Computed values

We ran transition-state theory on HSE06-D3(BJ)//r²SCAN+rVV10 with a CCSD(T) cluster correction on the etch step (*O)2SiF2 + ClF3(g) → (*O)SiF3 + *OClF2 (ClF3 breaking the Si-O back bond; once the site has reacted with 1 HF) on α-cristobalite SiO<sub>2</sub>(101) slab terminated with F at an areal density of 4.9 nm⁻² (A<sub>cell</sub> = 1.63 nm²) (remark: r2SCAN+rVV10 missed its lab check on barriers; a lower path may exist) and found that its log₁₀[r(1 Torr, 25 °C)/s⁻¹] for reaction from the gas phase (r per free site) is -11.6, its log₁₀[r(1 Torr, 250 °C)/s⁻¹] for reaction from the gas phase (r per free site) is -6.5, its log₁₀[r(1 Torr, 600 °C)/s⁻¹] for reaction from the gas phase (r per free site) is -3.6, its log10 of the rate constant in s⁻¹ for reaction from the adsorbed state at 25 °C is -4.5, its log10 of the rate constant in s⁻¹ for reaction from the adsorbed state at 250 °C is 2.2 and its log10 of the rate constant in s⁻¹ for reaction from the adsorbed state at 600 °C is 5.7.
We ran scalar-relativistic PBE0 on the nickel–bromine neutral-atom pair in isolation (lowest state found, impact parameter b = 0, vs. E<sub>cm</sub>) (remark: not checked against measurements) and found that its closest-approach distance at 1000 eV is 0.575 Å and its closest-approach distance at 3000 eV is 0.3997 Å.
We ran ωB97M-V/C-PCM//B3LYP-D4 on the wet-etch reaction in which aqueous F⁻ breaks the Si-Si bond of silicon modeled as a SiH<sub>2</sub>(OH)-SiH(SiH<sub>3</sub>)<sub>2</sub> cluster (3 added explicit waters, c(etchant) = 1 mol/L, along the associative path) (remark: this method missed its lab check; in ωB97M-V/SMD it lies below a neighboring minimum, so is no barrier from that side) and found that its Gibbs free energy ΔG at 25 °C of the second transition state, in which the Si–Si bond breaks, referenced to infinitely separated reactants is 19.5 kJ/mol.
We ran scalar-relativistic r²SCAN on the krypton–silver neutral-atom pair in isolation (lowest electronic state found, positive when Ag carries the partial positive charge) and found that its dipole moment at a separation of 1.3 Å is -1.88 D, its dipole moment at a separation of 1.4 Å is -2.09 D, its dipole moment at a separation of 1.5 Å is -2.32 D, its dipole moment at a separation of 1.6 Å is -2.55 D, its dipole moment at a separation of 1.8 Å is -2.88 D and its dipole moment at a separation of 2 Å is -2.97 D.
We ran RPBE//r²SCAN+rVV10 on the etch reaction 1/2 Y2O3(s) + 3 Hacac(g) → Y(acac)3(g) + 1.5 H2O(g) of bulk Y2O3 (Ia-3) (remark: only r2SCAN+rVV10 has a lab check's verdict) and found that its overall energy of reaction per atom etched is -0.67 eV.
When the (131) surface of ZrSi2 (Cmcm) (outer planes as cut: Si/Zr/Si2/ZrSi at depths of 0.0/0.1/0.2/0.4 Å, axes: 3.7 × 14.8 × 3.7 Å) is calculated with rev-vdW-DF2 (remark: not checked against measurements), the surface energy per unit area is 1.8 J m-2.
When an N atom (in C9H24HfN3; bonded to 2 C and Hf; one of 3 alike) of the adsorbed product of the step Si-H* + Hf(NEtMe)4 → Si-Hf(NEtMe)3* + HNEtMe on Si<sub>0.5</sub>Ge<sub>0.5</sub>(100)-(2×1) slab whose dimer atoms each carry one H (adsorbed at a surface density of 0.82 × 10¹⁴ per cm²) is calculated with r²SCAN ΔSCF on r²SCAN+rVV10 geometries (remark: not checked against measurements; one random arrangement of the alloy; the product may have lower forms), the change in N 1s binding energy from its value for N bonded to 2 C and one Hf in tetrakis(ethylmethylamido)hafnium(IV) vapour is -0.06 eV, the N 1s initial-state shift vs. N bonded to 2 C and Hf in TEMAHf vapor is 1.21 eV and the N 1s final-state shift vs. N bonded to 2 C and Hf in TEMAHf vapor is -1.27 eV.
When the gas-phase reaction BiH2Me → BiH2 + Me is calculated with a collision-limit estimate on PBE0-D3(BJ) (remark: not checked against measurements), the maximum possible log10 k∞ at 200 °C, k∞ in s⁻¹ is -4.8, the maximum possible log10 k∞ at 300 °C, k∞ in s⁻¹ is -0.9 and the maximum possible log10 k∞ at 400 °C, k∞ in s⁻¹ is 1.8.
When loss of neutral NC<sub>4</sub>H<sub>8</sub> from HfCl<sub>3</sub>(NC<sub>4</sub>H<sub>8</sub>)⁻ to form HfCl<sub>3</sub>⁻ in the gas phase (ligand: pyrrolidino) is calculated with ωB97M-V//ωB97X-D3(BJ) (remark: not checked against measurements), the energy change on dissociation at 0 K is 3.45 eV.
We ran r²SCAN + T-matrix and Boltzmann transport on a Mg interstitial defect in 3C-SiC (F-43m) (defects of charge +2 at 1×10²⁰ cm⁻³, 300 K, single-mode relaxation time approximation, no scattering by free electrons or holes) (remark: this method missed its lab check on dopants that give free carriers; the defect's scattering is probably a little low; may not be converged in the phonon mesh) and found that its upper cutoff frequency for 50% of the cumulative phonon thermal conductivity is 3.0 THz and its cutoff phonon mean free path for 50% accumulation of κ<sub>lat</sub> is 1100 nm.
We ran scalar-relativistic PBE0 on the cobalt–strontium neutral-atom pair in isolation (lowest-energy state found, with respect to the isolated atoms) (remark: not checked against measurements) and found that its V(r = 0.6 Å) is 929.1 eV, its V(r = 0.7 Å) is 533.4 eV, its V(r = 0.8 Å) is 297.9 eV, its V(r = 0.9 Å) is 171.8 eV, its V(r = 1 Å) is 102.2 eV and its V(r = 1.1 Å) is 62.05 eV.
When an isolated [110] nanowire with a diameter of 1.27 nm, made of Mo (Im-3m) (periodic cell containing 36 atoms) is calculated with PBEsol on rescaled r²SCAN geometries, the electronic density of states at the Fermi energy, N(E<sub>F</sub>) is 0.989 states/(eV atom).